Relaxed structures from a DFT study of these cases:
- a Si vacancy with added 3 H near the interface of SiO2 on Si(001) (model 2)
- a Si vacancy near the interface of SiO2 on Si(001) (model 2)

They can include metastable forms and reference structures, such as a clean host or a free molecule. Learned potentials proposed many of the starting structures, and made any amorphous part.

A periodic cell (H9O84Si166, charge -1), relaxed in r2SCAN:
259
Lattice="12.1738 0 0 0 12.1738 0 0.0833 -0.0539 29.9199" pbc="T T T"
H 12.109 8.201 0.041
Si 9.057 6.974 0.2
Si 7.018 10.766 0.538
Si 4.084 5.268 0.649
O 7.839 7.955 0.655
Si 0.925 0.429 0.798
O 8.593 5.595 0.911
O 3.837 6.819 1.04
H 3.519 1.256 1.097
Si 10.04 3.028 1.079
Si 11.152 7.781 1.08
O 2.034 11.445 1.128
Si 4.905 1.782 1.204
Si 12.174 4.12 1.217
Si 10.899 11.666 1.244
Si 7.303 8.864 1.935
O 2.973 9.126 1.869
Si 6.135 0.078 2.204
Si 8.718 4.616 2.22
Si 1.119 2.358 2.281
Si 4.724 3.784 2.351
Si 3.523 7.674 2.399
Si 2.5 10.59 2.444
Si 9.906 1.172 2.467
Si 12.039 6.096 2.454
Si 10.98 9.681 2.454
Si 6.722 4.305 3.52
Si 5.569 8.027 3.493
Si 7.915 0.692 3.625
Si 9.017 9.219 3.611
Si 4.337 11.527 3.603
Si 2.942 3.035 3.662
Si 1.78 6.708 3.694
Si 10.255 5.49 3.809
Si 0.621 10.254 3.816
Si 11.631 1.841 3.86
Si 6.112 6.157 4.886
Si 3.662 1.197 4.962
Si 7.294 2.512 4.977
Si 2.377 4.869 5.036
Si 9.621 7.381 5.035
Si 4.92 9.745 5.001
Si 8.474 11.026 5.008
Si 10.956 3.688 5.144
Si 0.032 12.139 5.117
Si 1.204 8.464 5.157
Si 5.471 1.867 6.336
Si 4.272 5.513 6.297
Si 1.878 0.603 6.404
Si 9.095 3.074 6.414
Si 7.837 6.74 6.396
Si 11.483 7.924 6.422
Si 3.083 9.134 6.389
Si 6.682 10.395 6.391
Si 10.316 11.58 6.392
Si 0.601 4.307 6.471
Si 6.078 0.051 7.726
Si 4.866 3.695 7.706
Si 3.656 7.311 7.728
Si 9.722 1.237 7.751
Si 1.237 2.439 7.76
Si 8.483 4.912 7.758
Si 12.127 6.126 7.805
Si 7.255 8.569 7.756
Si 10.917 9.769 7.765
Si 2.469 10.964 7.762
Si 7.902 0.629 9.098
Si 11.57 1.826 9.107
Si 3.053 3.077 9.108
Si 6.666 4.294 9.119
Si 10.304 5.506 9.145
Si 1.815 6.755 9.11
Si 5.434 7.961 9.116
Si 9.084 9.168 9.108
Si 0.602 10.376 9.093
Si 4.275 11.623 9.114
Si 2.434 4.917 10.446
Si 12.183 0.004 10.49
Si 3.654 1.252 10.499
Si 7.264 2.431 10.457
Si 10.935 3.647 10.459
Si 6.059 6.147 10.463
Si 9.699 7.368 10.47
Si 1.205 8.584 10.485
Si 4.848 9.805 10.475
Si 8.51 10.996 10.479
Si 9.095 3.012 11.793
Si 0.6 4.303 11.779
Si 4.245 5.533 11.829
Si 7.87 6.795 11.818
Si 11.518 8.002 11.826
Si 3.023 9.229 11.847
Si 6.674 10.421 11.824
Si 1.837 0.602 11.871
Si 5.464 1.862 11.883
Si 10.357 11.557 11.853
Si 8.434 4.881 13.04
Si 1.242 2.487 13.13
Si 12.119 6.143 13.091
Si 3.694 7.405 13.139
Si 9.706 1.191 13.19
Si 4.897 3.733 13.217
Si 7.329 8.66 13.201
Si 6.005 -0.001 13.252
Si 10.981 9.786 13.316
Si 2.41 10.971 13.345
Si 10.22 5.508 14.347
Si 11.587 1.871 14.442
Si 1.78 6.854 14.357
Si 3.1 2.962 14.496
Si 5.534 7.963 14.513
Si 7.859 0.556 14.563
Si 6.731 4.37 14.565
Si 9.128 9.229 14.667
Si 4.255 11.487 14.746
Si 0.595 10.378 14.799
H 2.223 5.622 15.025
H 2.758 4.019 15.475
Si 10.829 3.69 15.691
Si 7.355 2.469 15.805
Si 9.459 7.19 15.807
Si 6.429 6.303 15.895
Si 12.139 0.218 16.005
Si 3.644 1.237 15.967
Si 1.17 8.372 16.047
Si 4.862 9.576 16.098
Si 8.473 11.03 16.131
H 1.529 4.912 16.509
O 7.985 6.733 16.459
Si 4.32 6.155 16.806
Si 0.139 4.869 16.999
Si 9.29 2.616 17.136
Si 11.519 7.109 17.05
Si 10.086 0.309 17.211
Si 5.534 2.004 17.157
Si 3.284 8.2 17.296
Si 1.74 1.052 17.367
Si 6.728 10.029 17.528
O 5.281 3.386 17.956
O 5.998 0.936 18.295
H 2.081 12.116 18.292
O 0.241 4.047 18.426
Si 4.277 4.559 18.454
O 9.085 3.356 18.609
O 11.359 7.44 18.658
O 10.66 9.969 18.743
Si 1.466 3.027 18.774
O 2.849 3.845 18.765
O 3.009 8.497 18.91
Si 5.972 11.668 19.01
Si 10.659 11.517 19.248
Si 7.332 8.506 19.344
O 8.919 8.11 19.416
Si 10.477 8.527 19.446
O 6.431 7.153 19.498
O 4.477 11.417 19.609
O 4.888 5.009 19.901
O 12.132 11.875 19.855
Si 9.12 3.085 20.204
O 1.13 2.646 20.313
O 6.96 11.727 20.298
O 8.252 1.777 20.547
Si 3.029 8.293 20.515
O 9.599 11.662 20.477
O 10.646 2.776 20.638
Si 5.485 6.35 20.551
H 7.038 9.285 20.567
O 11.124 8.637 20.919
O 2.348 0.024 20.953
Si 8.245 0.226 20.983
O 4.226 7.292 20.988
O 1.566 7.809 21.03
Si 3.675 11.261 21
O 8.48 4.316 21.055
O 3.285 9.718 21.223
Si 0.761 12.076 21.254
Si 12.076 2.62 21.358
Si 0.104 7.832 21.721
O 6.414 5.85 21.802
O 11.754 6.298 21.783
O 0.099 1.161 22.044
O 0.616 10.799 22.208
O 4.621 11.683 22.24
Si 7.431 4.671 22.253
H 8.155 0.088 22.439
O 12.181 3.756 22.482
O 6.641 3.31 22.679
Si 11.987 5.264 22.988
O 0.107 8.522 23.207
Si 12.21 10.111 23.532
O 8.231 5.154 23.59
O 1.153 5.762 23.723
Si 4.613 -0.008 23.771
O 4.973 1.56 23.773
O 10.708 10.68 23.772
Si 6.153 2.609 24.055
O 10.791 5.381 24.055
O 3.14 11.894 24.394
Si 9.425 4.779 24.621
O 9.604 3.165 24.72
O 5.705 11.403 24.673
O 7.374 1.83 24.802
O 0.963 10.459 24.826
O 8.209 10.645 24.776
O 5.592 6.374 24.915
O 5.556 3.757 25.018
O 3.254 5.162 24.985
O 6.328 8.884 24.962
Si 9.74 11.075 25.004
O 9.709 0.521 25.202
Si 1.676 5.386 25.185
Si 8.877 1.9 25.414
Si 4.772 5.085 25.448
Si 6.736 10.393 25.365
Si 2.375 10.956 25.456
O 0.982 3.974 25.621
Si 6.034 7.597 25.872
O 3.302 9.693 25.865
O 9.18 5.429 26.086
O 1.332 6.614 26.192
O 10.307 10.168 26.216
O 2.902 2.431 26.597
O 7.354 7.219 26.721
O 0.44 1.549 26.805
Si 1.368 2.902 26.778
O 2.128 11.737 26.848
O 4.843 7.9 26.923
O 8.795 2.22 26.995
O 6.693 10.53 26.999
O 4.76 5.151 27.066
H 3.62 2.676 27.191
Si 8.267 6.013 27.282
Si 3.723 8.998 27.274
O 12.017 8.495 27.474
Si 1.097 7.43 27.575
Si 11.124 9.866 27.563
Si 0.896 0.222 27.652
O 7.313 4.797 27.792
O 12 11.202 27.848
O 2.42 8.306 27.935
O 5.414 2.921 28.068
Si 5.765 4.51 28.139
O 1.11 3.682 28.155
O 5.494 0.296 28.252
O 4.414 10.059 28.299
Si 5.83 10.87 28.357
O 9.281 0.153 28.48
Si 8.877 1.723 28.514
O 9.145 6.611 28.512
O 0.9 6.281 28.716
O 9.999 9.785 28.754
Si 5.855 1.677 29.026
O 1.274 0.742 29.143
O 7.451 1.826 29.262
Si 1.286 4.792 29.294
O 9.867 2.658 29.386
O 5.46 5.151 29.581
Si 9.387 11.098 29.572
O 2.861 4.733 29.733

A periodic cell (H9O84Si166, charge -1), relaxed in r2SCAN:
259
Lattice="12.1738 0 0 0 12.1738 0 0.0833 -0.0539 29.9199" pbc="T T T"
H 12.125 8.192 0.038
Si 9.072 6.954 0.191
Si 7.031 10.755 0.531
O 7.858 7.939 0.65
Si 4.113 5.258 0.657
Si 0.943 0.417 0.805
O 8.612 5.579 0.911
O 3.878 6.812 1.044
H 3.536 1.243 1.105
Si 10.066 3.017 1.085
Si 11.169 7.764 1.075
O 2.054 11.431 1.127
Si 4.922 1.77 1.209
Si 0.029 4.104 1.211
Si 10.916 11.652 1.245
Si 7.325 8.849 1.93
O 3.001 9.112 1.868
Si 6.155 0.064 2.204
Si 8.743 4.603 2.224
Si 1.143 2.343 2.286
Si 4.747 3.769 2.359
Si 12.065 6.08 2.449
Si 3.552 7.662 2.402
Si 2.523 10.574 2.442
Si 9.93 1.158 2.472
Si 11.001 9.664 2.451
Si 6.748 4.284 3.525
Si 5.598 8.011 3.497
Si 7.939 0.671 3.627
Si 9.041 9.2 3.611
Si 4.361 11.507 3.606
Si 2.967 3.014 3.669
Si 1.807 6.688 3.691
Si 10.284 5.473 3.809
Si 0.647 10.232 3.813
Si 11.658 1.822 3.865
Si 6.142 6.137 4.888
Si 3.689 1.175 4.968
Si 7.32 2.489 4.982
Si 2.403 4.85 5.038
Si 9.652 7.363 5.037
Si 4.95 9.726 5.007
Si 8.502 11.005 5.011
Si 10.984 3.669 5.146
Si 0.063 12.116 5.117
Si 1.234 8.442 5.157
Si 5.499 1.841 6.343
Si 4.302 5.49 6.298
Si 1.906 0.574 6.412
Si 9.125 3.048 6.416
Si 7.87 6.715 6.396
Si 11.516 7.9 6.426
Si 3.114 9.106 6.395
Si 6.714 10.371 6.399
Si 10.351 11.552 6.393
Si 0.63 4.282 6.474
Si 6.106 0.024 7.735
Si 9.761 1.209 7.749
Si 4.897 3.672 7.708
Si 3.69 7.282 7.735
Si 1.266 2.414 7.764
Si 8.518 4.886 7.761
Si 12.158 6.099 7.809
Si 7.291 8.54 7.761
Si 10.954 9.743 7.774
Si 2.498 10.932 7.771
Si 7.944 0.594 9.092
Si 11.602 1.799 9.115
Si 3.084 3.054 9.109
Si 6.702 4.266 9.118
Si 1.847 6.724 9.116
Si 5.474 7.926 9.122
Si 9.125 9.127 9.113
Si 0.636 10.345 9.113
Si 4.303 11.587 9.125
Si 10.339 5.472 9.152
Si 7.319 2.4 10.442
Si 0.044 -0.018 10.505
Si 3.684 1.228 10.497
Si 10.971 3.618 10.474
Si 2.464 4.887 10.455
Si 6.103 6.113 10.474
Si 9.742 7.327 10.484
Si 1.237 8.543 10.502
Si 4.879 9.762 10.486
Si 8.543 10.956 10.472
Si 5.527 1.808 11.848
Si 9.13 2.983 11.808
Si 0.634 4.274 11.801
Si 4.284 5.492 11.828
Si 7.92 6.747 11.838
Si 6.718 10.367 11.823
Si 10.381 11.516 11.85
Si 1.871 0.601 11.887
Si 11.559 7.943 11.854
Si 3.056 9.18 11.864
Si 8.498 4.847 13.085
Si 12.163 6.092 13.149
Si 9.725 1.145 13.188
Si 1.272 2.48 13.178
Si 4.974 3.67 13.165
Si 3.732 7.35 13.163
Si 7.373 8.612 13.214
Si 6.05 12.126 13.231
Si 11.008 9.745 13.308
Si 2.448 10.956 13.329
Si 10.275 5.459 14.431
Si 1.818 6.842 14.402
Si 11.579 1.84 14.453
Si 3.198 2.933 14.471
Si 5.573 7.919 14.525
Si 7.879 0.514 14.569
Si 6.755 4.34 14.565
Si 9.171 9.184 14.681
Si 4.306 11.445 14.72
Si 0.615 10.392 14.757
H 2.277 5.729 15.254
H 3.094 4.08 15.408
Si 7.308 2.422 15.797
Si 10.724 3.571 15.76
H 1.333 4.321 15.798
Si 3.673 1.178 15.937
Si 6.442 6.261 15.921
Si 9.495 7.154 15.858
Si 12.13 0.18 15.999
Si 1.228 8.448 15.997
Si 4.91 9.546 16.091
Si 8.496 10.987 16.139
O 8.005 6.692 16.48
Si 0.363 4.334 16.902
Si 4.329 6.121 16.856
Si 11.586 7.313 17.085
Si 10.076 0.291 17.228
Si 5.515 1.959 17.168
Si 9.188 2.552 17.169
Si 1.789 0.899 17.315
Si 3.309 8.205 17.279
O 0.097 5.866 17.419
Si 6.768 9.963 17.529
O 5.256 3.325 18
H 2.123 11.945 18.222
O 6.046 0.879 18.264
Si 1.443 3.006 18.445
Si 4.247 4.496 18.504
O 9.031 3.34 18.629
O 11.403 7.928 18.58
O 2.835 3.746 18.846
O 2.999 8.548 18.877
O 10.05 10.125 19.039
Si 6.026 11.618 18.994
O 8.879 7.865 19.422
Si 7.327 8.416 19.353
Si 10.519 11.64 19.359
O 6.321 7.149 19.543
Si 10.31 8.615 19.519
O 4.528 11.389 19.595
O 0.575 2.898 19.816
O 12.082 11.714 19.84
O 4.842 4.974 19.951
Si 8.895 3.172 20.233
O 7.045 11.681 20.261
Si 2.958 8.336 20.477
O 7.926 1.93 20.565
Si 5.37 6.351 20.592
H 7.133 9.247 20.563
O 9.646 12.134 20.64
O 2.34 0.042 20.811
O 10.349 2.862 20.864
Si 3.666 11.279 20.95
Si 8.135 0.401 21.034
O 8.258 4.462 20.986
O 4.085 7.273 20.977
O 1.465 7.918 20.95
O 11.002 8.7 20.973
Si 11.921 2.739 21.176
O 3.258 9.746 21.204
Si 0.761 12.11 21.168
Si 12.214 7.919 21.709
O 0.164 1.303 21.792
O 11.715 6.384 21.78
O 6.253 5.917 21.9
O 4.572 11.733 22.208
O 0.099 3.85 22.281
Si 7.317 4.756 22.284
O 0.655 10.965 22.282
H 7.967 0.251 22.483
O 6.592 3.372 22.744
Si 11.992 5.291 22.922
O 0.121 8.619 23.184
Si 12.221 10.198 23.547
O 8.207 5.222 23.57
O 1.131 5.784 23.707
Si 4.593 0.004 23.751
O 4.946 1.572 23.773
O 10.708 10.742 23.775
O 10.785 5.31 23.983
Si 6.108 2.628 24.096
O 3.134 11.899 24.395
Si 9.4 4.792 24.583
O 5.702 11.395 24.615
O 9.53 3.176 24.695
O 7.318 1.837 24.848
O 8.203 10.642 24.761
O 5.594 6.36 24.946
O 6.319 8.881 24.944
O 0.952 10.492 24.869
O 3.227 5.21 24.996
Si 9.725 11.097 25.007
O 5.493 3.749 25.076
O 9.666 0.539 25.214
Si 1.643 5.403 25.172
Si 6.724 10.394 25.336
Si 8.834 1.916 25.426
Si 4.735 5.098 25.483
Si 2.379 10.973 25.474
O 0.963 3.981 25.601
Si 6.041 7.604 25.873
O 3.305 9.705 25.87
O 9.191 5.456 26.051
O 1.284 6.624 26.183
O 10.304 10.185 26.211
O 2.914 2.462 26.53
O 7.373 7.247 26.714
O 0.452 1.559 26.807
Si 1.379 2.913 26.754
O 4.854 7.913 26.927
O 2.153 11.758 26.868
O 8.797 2.244 27.007
O 6.67 10.541 26.969
O 4.72 5.163 27.102
H 3.626 2.643 27.154
Si 8.274 6.022 27.257
Si 3.727 9.003 27.276
O 12.016 8.505 27.478
Si 1.091 7.434 27.574
Si 11.127 9.878 27.556
Si 0.906 0.233 27.658
O 7.299 4.811 27.742
O 12.009 11.211 27.838
O 2.422 8.302 27.923
O 5.423 2.92 28.064
O 1.157 3.692 28.137
Si 5.764 4.512 28.135
O 5.506 0.299 28.254
O 4.413 10.064 28.305
Si 5.833 10.872 28.347
O 9.287 0.16 28.482
Si 8.886 1.73 28.521
O 9.151 6.589 28.503
O 0.916 6.279 28.715
O 10.004 9.792 28.747
Si 5.865 1.681 29.029
O 1.28 0.745 29.151
O 7.46 1.834 29.27
Si 1.313 4.792 29.289
O 9.883 2.655 29.392
O 5.492 5.132 29.593
Si 9.396 11.101 29.572
O 2.884 4.736 29.743

A periodic cell (H9O84Si166, charge +1), relaxed in r2SCAN:
259
Lattice="12.1738 0 0 0 12.1738 0 0.0833 -0.0539 29.9199" pbc="T T T"
H 12.096 8.169 0.064
Si 9.046 6.94 0.239
Si 7.021 10.739 0.54
Si 4.071 5.228 0.673
O 7.831 7.934 0.67
Si 0.92 0.404 0.823
O 8.565 5.579 0.971
H 3.515 1.21 1.126
Si 10.041 3 1.099
O 3.82 6.778 1.063
Si 11.144 7.746 1.104
O 2.029 11.414 1.145
Si 4.899 1.741 1.222
Si 0.004 4.086 1.224
Si 10.896 11.634 1.26
Si 7.295 8.839 1.946
O 2.961 9.085 1.891
Si 6.135 0.037 2.216
Si 8.711 4.57 2.25
Si 1.113 2.324 2.305
Si 4.716 3.74 2.373
Si 3.514 7.634 2.416
Si 9.902 1.136 2.486
Si 12.033 6.054 2.471
Si 10.973 9.647 2.471
Si 2.494 10.552 2.454
Si 6.714 4.245 3.546
Si 5.566 7.982 3.504
Si 7.913 0.641 3.642
Si 9.012 9.174 3.627
Si 4.339 11.477 3.615
Si 2.94 2.984 3.683
Si 1.774 6.659 3.709
Si 10.255 5.438 3.83
Si 0.617 10.21 3.829
Si 11.628 1.795 3.88
Si 6.109 6.107 4.896
Si 3.659 1.141 4.977
Si 7.283 2.448 5.001
Si 2.373 4.818 5.049
Si 9.617 7.332 5.046
Si 4.92 9.692 5.016
Si 8.473 10.975 5.027
Si 0.03 12.089 5.134
Si 10.951 3.635 5.163
Si 1.202 8.416 5.166
Si 4.272 5.456 6.303
Si 1.878 0.541 6.42
Si 5.462 1.793 6.363
Si 9.088 3.014 6.428
Si 7.835 6.685 6.407
Si 11.483 7.866 6.426
Si 3.083 9.076 6.401
Si 6.684 10.334 6.411
Si 10.317 11.521 6.409
Si 0.6 4.247 6.482
Si 4.862 3.635 7.713
Si 3.66 7.249 7.734
Si 9.716 1.177 7.763
Si 1.233 2.378 7.768
Si 8.474 4.853 7.765
Si 12.124 6.066 7.807
Si 7.261 8.508 7.778
Si 10.924 9.701 7.777
Si 2.467 10.898 7.779
Si 6.065 12.143 7.758
Si 7.896 0.564 9.108
Si 11.567 1.761 9.114
Si 3.054 3.007 9.11
Si 6.66 4.231 9.126
Si 10.302 5.436 9.142
Si 1.818 6.682 9.105
Si 5.435 7.89 9.13
Si 9.101 9.1 9.127
Si 0.605 10.306 9.11
Si 4.261 11.525 9.156
Si 2.431 4.847 10.444
Si 3.654 1.184 10.502
Si 7.261 2.371 10.46
Si 10.927 3.583 10.46
Si 6.059 6.08 10.477
Si 9.706 7.28 10.482
Si 1.212 8.494 10.491
Si 4.837 9.689 10.532
Si 8.52 10.933 10.482
Si 12.175 12.111 10.496
Si 9.091 2.948 11.796
Si 0.605 4.217 11.772
Si 4.245 5.433 11.833
Si 7.874 6.72 11.83
Si 11.535 7.923 11.83
Si 6.689 10.35 11.821
Si 1.839 0.522 11.856
Si 5.466 1.789 11.882
Si 2.99 9.082 11.921
Si 10.35 11.514 11.871
Si 1.235 2.399 13.115
Si 8.432 4.807 13.054
Si 12.091 6.029 13.107
Si 9.697 1.156 13.219
Si 4.887 3.647 13.224
Si 7.35 8.594 13.195
Si 6.039 12.109 13.232
Si 3.675 7.21 13.253
Si 10.971 9.707 13.285
Si 2.416 10.893 13.328
Si 10.207 5.427 14.382
Si 1.659 6.8 14.449
Si 11.593 1.833 14.452
Si 3.072 2.885 14.487
Si 5.55 7.936 14.514
Si 7.848 0.528 14.591
Si 6.729 4.277 14.57
Si 9.139 9.19 14.672
Si 0.575 10.33 14.729
Si 4.288 11.418 14.68
H 2.661 3.924 15.466
H 1.402 5.441 15.693
Si 10.924 3.674 15.756
H 3.829 5.568 15.848
Si 9.482 7.15 15.8
Si 12.113 0.115 15.942
Si 3.688 1.133 15.899
Si 7.357 2.433 15.876
Si 6.495 6.255 15.851
Si 1.146 8.4 16.074
Si 4.904 9.577 16.082
Si 8.503 11.003 16.126
O 7.997 6.697 16.452
Si 0.36 4.973 16.839
Si 4.465 6.21 17.044
Si 11.531 7.126 17.092
Si 10.104 0.292 17.202
Si 1.797 0.749 17.229
Si 5.492 1.926 17.193
Si 9.328 2.606 17.169
Si 3.282 8.285 17.295
Si 6.786 9.988 17.508
O 5.015 3.257 17.983
O 1.422 2.112 18.081
H 2.128 11.818 18.157
O 5.946 0.874 18.339
Si 1.339 3.663 18.534
O 9.105 3.359 18.625
Si 4.3 4.541 18.629
O 11.334 7.47 18.679
O 10.536 10.006 18.724
O 3.063 8.542 18.901
O 2.777 4.178 19.039
Si 6.025 11.583 19.012
Si 10.663 11.549 19.251
Si 7.329 8.48 19.36
O 6.401 7.134 19.454
O 8.911 8.083 19.477
Si 10.45 8.572 19.464
O 4.574 11.187 19.609
O 0.306 3.798 19.763
O 12.171 11.827 19.792
O 5.077 4.934 19.988
Si 8.954 3.097 20.224
O 7.041 11.628 20.269
O 8.029 1.804 20.46
Si 3.019 8.275 20.507
O 9.65 11.83 20.488
Si 5.529 6.358 20.604
H 6.984 9.246 20.572
O 2.46 -0.012 20.73
O 10.389 2.696 20.837
O 4.198 7.236 20.932
O 1.538 7.774 20.919
O 11.169 8.803 20.88
Si 8.228 0.28 20.97
O 8.336 4.379 20.993
Si 3.722 11.184 20.981
Si 0.889 0.139 21.065
Si 11.938 3.037 21.088
O 3.24 9.673 21.272
O 0.588 1.69 21.364
Si 0.137 8.006 21.711
O 6.445 5.986 21.887
O 11.653 6.555 21.944
O 4.617 11.649 22.232
Si 7.423 4.747 22.299
O 0.591 11.41 22.349
H 8.144 0.179 22.427
O 12.066 3.979 22.37
O 6.614 3.408 22.726
Si 11.957 5.427 23.047
O 0.341 8.883 23.055
Si 0.098 10.421 23.512
O 8.317 5.192 23.572
O 5.04 1.546 23.705
O 1.176 5.832 23.729
Si 4.655 -0.013 23.764
O 10.709 10.762 23.762
Si 6.159 2.631 24.076
O 10.831 5.452 24.186
O 3.196 11.952 24.426
O 5.742 11.375 24.644
Si 9.45 4.81 24.673
O 7.4 1.868 24.794
O 9.631 3.199 24.761
O 8.234 10.65 24.782
O 0.962 10.666 24.864
O 3.268 5.211 24.988
O 5.654 6.324 24.954
O 6.374 8.855 24.967
Si 9.755 11.107 25.022
O 5.513 3.716 25.072
O 9.713 0.55 25.233
Si 1.688 5.405 25.191
Si 8.89 1.931 25.441
Si 6.764 10.371 25.365
Si 4.77 5.074 25.49
Si 2.405 11.048 25.5
O 0.992 3.979 25.581
Si 6.045 7.583 25.891
O 3.266 9.73 25.875
O 9.136 5.446 26.121
O 1.322 6.603 26.222
O 10.345 10.19 26.211
O 2.921 2.51 26.555
O 0.454 1.562 26.816
Si 1.373 2.923 26.758
O 7.327 7.232 26.811
O 4.801 7.898 26.871
O 2.194 11.809 26.909
O 8.779 2.233 27.022
O 6.701 10.519 26.995
O 4.742 5.144 27.106
H 3.607 2.602 27.225
Si 8.239 6.009 27.334
Si 3.707 9.004 27.265
O 12.021 8.492 27.49
Si 1.099 7.428 27.6
Si 11.148 9.874 27.564
Si 0.913 0.245 27.678
O 7.294 4.779 27.825
O 2.418 8.31 27.946
O 12.041 11.2 27.854
O 5.399 2.897 28.095
O 1.097 3.71 28.128
Si 5.748 4.488 28.169
O 5.505 0.276 28.262
O 4.425 10.039 28.297
Si 5.837 10.85 28.354
O 9.28 0.148 28.493
Si 8.87 1.716 28.534
O 9.143 6.571 28.558
O 10.014 9.787 28.748
O 0.915 6.286 28.755
Si 5.855 1.655 29.044
O 1.259 0.762 29.181
O 7.447 1.813 29.292
Si 1.285 4.782 29.298
O 9.866 2.64 29.41
O 5.454 5.113 29.621
Si 9.39 11.084 29.573
O 2.853 4.686 29.758
